* SrRuOsO6 [P312, No. 149], substitutional S impurity at the O site, 16.7% S: WC (remark: doubtful: a missing or small moment may come from starting with too little spin, or none) largest spin moment on one atom 0.000 μB
* Mg2Ge2PAs3 [C2], In substituting for Ge, 1 in 8: DFT-LDA (remark: doubtful: it includes the strain energy of another functional's geometry) substitution energy 0.48 eV
* MnFeHfSi2 [I-4m2, No. 119], (100) surface plane, 3.7 Å film: GGA-PBEsol density of states within about 0.2 eV of the Fermi level 0.601 states/eV per atom, spin polarisation near the Fermi level -16.92 %, largest spin moment on one atom 2.113 μB
* Ti5Ni3 [P4/mmm, No. 123]: SevenNet-0 (machine-learned potential) elastic constant C44 31.21 GPa, Poisson's ratio (Hill average) 0.411, longitudinal speed of sound in a polycrystal 5.473 km/s, transverse speed of sound in a polycrystal 2.129 km/s, elastic Debye temperature 297.2 K
* WRu4Al3 [I4/mmm, No. 139], (100) surface plane, 8.5 Å film: r²SCAN mean distance to the nearest neighbour 2.541 Å, distance between the film's outermost nuclei 6.487 Å, shortest distance between two atoms 2.495 Å
* Sr3NiIrO6 [R-3c], Al substituting for Ni, 1 in 4: GGA-PBEsol (remark: doubtful) substitution energy -5.17 eV
* Li4SrAs2 [R-3m, No. 166], substitutional S impurity at the As site, 1 in 14: GGA-PBEsol substitution energy -0.83 eV
* SnGeS3 [P2_1/c, No. 14], 2D slab, 1 layer: r2SCAN+rVV10 cleavage energy 0.31 J/m²
* Fr4RbBr5 [Immm, No. 71], (100) surface plane, 10.2 Å film: optPBE-vdW ionization energy 5.43 eV
* BaSr3Sb2O [I4mm, No. 107]: r2SCAN+D4 electron effective mass 0.23 electron masses
* WMoAl2 [P4mm, No. 99], (110) surface plane, 11.4 Å film: r2SCAN+rVV10 work function 4.68 eV
* Ni6Zn2N [Fm-3m, No. 225], (111) surface plane, 8.3 Å film: GGA-PBEsol surface energy 1.99 J/m²
* MgHgTe2 [P3m1, No. 156], (11-20) surface plane, 9.2 Å film: rev-vdW-DF2 ionization energy 5.55 eV
* Ni2GaSi [P4/mmm, No. 123], substitutional Co impurity at the Ni site, 1 in 16: MACE-MPA-0 (machine-learned potential) substitution energy -0.10 eV
* NbSe2 [P6_3/mmc, No. 194], substitutional In impurity at the Nb site (site 2 of 2), 1 in 12: r2SCAN+D3(BJ) lattice constant a 3.503 Å, lattice constant c 25.08 Å, mean distance from the doped site to its 6 nearest neighbours 2.764 Å, change in volume per atom 2.211 %
* PdFe6 [C2/m]: SCAN+rVV10 magnetic moment 2.40 μB per atom
* Ti3Nb2 [I4/mmm, No. 139], (001) surface plane, 7.3 Å film: r2SCAN+D3(BJ) surface energy 2.16 J/m²
* TiV5W2 [I4/mmm, No. 139]: HISS density of states within about 0.4 eV of the Fermi level 0.913 states/eV per atom
* Zr2NbSe6, substitutional I impurity at the Se site (next to 1 Nb and 2 Zr) in a sheet, 1 in 18: r2SCAN+D3(BJ)-ATM (remark: doubtful) work function 5.00 eV
* Ti3TaNb3C7 [R3m, No. 160], substitutional N impurity at the C site (site 5 of 7), 14.3% N: r2SCAN+SOC density of states within about 0.4 eV of the Fermi level 0.314 states/eV per atom
* HfTiN2 [R3m, No. 160], neutral N vacancy (next to 3 Hf and 1 Ti), 28-atom cell: r²SCAN density of states within about 0.4 eV of the Fermi level 0.378 states/eV per atom
* CaSc2O4 [Cmcm, No. 63], substitutional Y impurity at the Ca site, 1 in 6: HSE theoretical widest gap near the Fermi level 4.171 eV, theoretical gap between filled and empty levels 0.000 eV
* La2Hf2O5Se2 [I4/mmm]: GGA-PBEsol bulk modulus 120 GPa
* A-type Lu2O3: HSE lattice constant a 3.576 Å, lattice constant c 5.778 Å, density 10.33 g/cm³, mean distance to the nearest neighbour 2.224 Å, mean distance from Lu to its 7 nearest neighbours 2.328 Å; vs experimental value: Lu2O3 (cubic, Ia-3): density = 9.42 g/cm³ (293 K)
* Mg3La4Co2 [P2/m, No. 10], (110) surface plane, 13.2 Å film: HSE theoretical band gap 0.00 eV
* SnGeTe3 [Ima2, No. 46]: GGA-PBEsol density of states within about 0.4 eV of the Fermi level 0.373 states/eV per atom
* LiTl [Pm-3m, No. 221], (110) surface plane, 7.2 Å film: HISS work function 3.84 eV
* Hf6NiPd5Ga6 [P3, No. 143], far pair: r²SCAN lattice constant a 7.097 Å, lattice constant c 13.81 Å, shortest distance between the two Ni atoms 4.321 Å
* CsTl4I5 [Immm, No. 71], (010) surface plane, 10.6 Å film: HSE theoretical smallest direct gap 3.422 eV
* BaCu2Al [P6_3/mmc, No. 194]: HSEsol theoretical band gap 0.00 eV
* Ba6PtS5 [C2/m, No. 12], (010) surface plane, 6.7 Å film: GGA-PBEsol electron affinity 2.69 eV
* Ca2CrTaO6 [C2/m, No. 12], substitutional Pb impurity at the Cr site, 1 in 4: N12 (remark: not the ground state; doubtful: the moment doesn't fit the electron count, so bands are partly filled on this k-mesh) theoretical widest gap near the Fermi level 0.246 eV, theoretical gap between filled and empty levels 0.000 eV